DFT results

Formula & Symmetry & Case & Theory & Result & lab value \\
\hline
Sr$_{2}$Cu$_{2}$SiGe & P-6m2 & - & HSE & lowest optical phonon frequency at Γ (imaginary shown as negative) 73.80 cm^-1 & - \\
YRuCu & Imma & +1% biaxial strain in the (001) plane & PET-OMat-S (machine-learned potential) & lowest optical phonon frequency at Γ (imaginary shown as negative) 101.2 cm^-1 & - \\
TaCo$_{2}$B$_{4}$ & Immm & - & HSE & lowest optical phonon frequency at Γ (imaginary shown as negative) 174.9 cm^-1 & - \\
BaSi4O9 & C2 & on the lattice of PbSi4O9 & r²SCAN & lowest optical phonon frequency at Γ (imaginary shown as negative) 34.73 cm^-1; average electronic part of the relative permittivity 2.952; n$_{avg}$ (long-wavelength limit, mean over directions) 1.718 & - \\
Ga$_{3}$BAsSb$_{2}$P & Pm & - & PET-OMAD-S (machine-learned potential) & lowest optical phonon frequency at Γ (imaginary shown as negative) 49.56 cm^-1 & - \\
La$_{8}$AgAuAl$_{2}$ & I4/mmm & +3% shear strain between [100] and [001] & GGA-PBEsol & lowest optical phonon frequency at Γ (imaginary shown as negative) 37.32 cm^-1 & - \\
CdPb2As2 & R-3m & - & LDA & lowest optical phonon frequency at Γ (imaginary shown as negative) 46.79 cm^-1 & - \\
Ga$_{2}$AsSb & P3m1 & at 6 GPa & PET-OMAD-S (machine-learned potential) & lowest optical phonon frequency at Γ (imaginary shown as negative) 26.49 cm^-1 & - \\
In$_{2}$N & P6$_{3}$mc & - & HSE12 & lowest optical phonon frequency at Γ (imaginary shown as negative) 36.51 cm^-1 & - \\
CaAl2S4 & I422 & - & GGA-PBEsol & lowest optical phonon frequency at Γ (imaginary shown as negative) 74.63 cm^-1; average electronic part of the relative permittivity 5.276; n$_{avg}$ (long-wavelength limit, mean over directions) 2.297; refractive index difference n$_{e}$ − n$_{o}$ 0.131 & - \\
In$_{2}$TaNbO$_{8}$ & P2 & +1.5% biaxial strain in the (010) plane, other dimensions held & r²SCAN & lowest optical phonon frequency at Γ (imaginary shown as negative) 108.2 cm^-1; average electronic part of the relative permittivity 4.713; n$_{avg}$ (long-wavelength limit, mean over directions) 2.171 & - \\
Al$_{3}$PAs$_{2}$ & P3m1 & - & LDA & lowest optical phonon frequency at Γ (imaginary shown as negative) 47.46 cm^-1 & - \\
SiGeO$_{4}$ & P1 & at 4 GPa & HSE & lowest optical phonon frequency at Γ (imaginary shown as negative) 73.65 cm^-1 & - \\
ScTaO$_{4}$ & C2/c & -1.2% biaxial strain in the (001) plane & HSE & lowest optical phonon frequency at Γ (imaginary shown as negative) 116.8 cm^-1 & - \\
Pb$_{4}$Cd$_{2}$S$_{3}$Se$_{3}$ & C2/m & - & GGA-PBEsol & lowest optical phonon frequency at Γ (imaginary shown as negative) -34.68 cm^-1 & - \\
monoclinic MgWO$_{4}$ & - & -2% biaxial strain in the (001) plane & r²SCAN & lowest optical phonon frequency at Γ (imaginary shown as negative) 100.3 cm^-1 & - \\
CH$_{3}$Cl & Cmc2$_{1}$ & at 3 GPa & optB88-vdW & lowest optical phonon frequency at Γ (imaginary shown as negative) 112.9 cm^-1 & - \\
LaO2 & C2/m & - & PET-OMat-S (machine-learned potential) & lowest optical phonon frequency at Γ (imaginary shown as negative) 95.87 cm^-1 & - \\
Rh$_{3}$Ga$_{2}$Al & P4/mmm & - & HSE & lowest optical phonon frequency at Γ (imaginary shown as negative) 88.40 cm^-1 & - \\
Cu$_{2}$InGaS$_{4}$ & I-4 & +0.75% uniaxial strain along [110] & r²SCAN & lowest optical phonon frequency at Γ (imaginary shown as negative) 75.29 cm^-1 & - \\
Y$_{2}$Sc$_{2}$O & P4/mmm & - & AM05 & lowest optical phonon frequency at Γ (imaginary shown as negative) 129.1 cm^-1 & - \\
Ga3AlAsSb3 & Pmm2 & - & LDA & lowest optical phonon frequency at Γ (imaginary shown as negative) 48.84 cm^-1 & - \\
antiperovskite Ca$_{3}$SnO & - & +0.75% biaxial strain in the (110) plane & LDA & lowest optical phonon frequency at Γ (imaginary shown as negative) 113.4 cm^-1 & - \\
GaS & Pnnm & +2% uniaxial strain along [100] & GGA-PBEsol & lowest optical phonon frequency at Γ (imaginary shown as negative) 62.67 cm^-1; average electronic part of the relative permittivity 7.278; n$_{avg}$ (long-wavelength limit, mean over directions) 2.698 & unstrained GaS (P63/mmc): refractive index 2.715 (at 633 nm); unstrained GaS (hexagonal, P63/mmc): electronic permittivity 6.7 (in the basal plane) \\
Ca$_{2}$Rh$_{3}$Mg & R-3m & - & r²SCAN & lowest optical phonon frequency at Γ (imaginary shown as negative) 58.25 cm^-1 & - \\
Cu3Sn & P63/mmc & -2% biaxial strain in the (0001) plane & r²SCAN & lowest optical phonon frequency at Γ (imaginary shown as negative) 93.05 cm^-1 & - \\
SiSn & Cm & - & GFN1-xTB (tight binding) & lowest optical phonon frequency at Γ (imaginary shown as negative) 19.79 cm^-1 & - \\
MgSc$_{2}$O$_{4}$ & Fd-3m & - & r²SCAN & lowest optical phonon frequency at Γ (imaginary shown as negative) 132.3 cm^-1; isotropic average of the lattice thermal conductivity tensor at 300 K 23.67 W/m-K; directionally averaged lattice thermal conductivity at 300 K without isotope scattering 23.85 W/m-K & - \\
Ba$_{2}$MnZn$_{2}$P$_{2}$O$_{2}$ & I4/mmm & - & PET-OMat-S (machine-learned potential) & lowest optical phonon frequency at Γ (imaginary shown as negative) 58.97 cm^-1 & - \\
Tl$_{2}$Ga$_{2}$S$_{3}$Te & P3m1 & at 1 GPa & r2SCAN+D3(BJ) & lowest optical phonon frequency at Γ (imaginary shown as negative) 20.30 cm^-1 & - \\
Mg$_{6}$Pd$_{2}$Ga & P-3m1 & - & PET-MAD-S 1.6 (machine-learned potential) & lowest optical phonon frequency at Γ (imaginary shown as negative) 22.24 cm^-1 & - \\
In$_{2}$GaAlP$_{4}$ & Pm & -3% uniaxial strain along [010], other dimensions held & HSE & lowest optical phonon frequency at Γ (imaginary shown as negative) 54.72 cm^-1 & - \\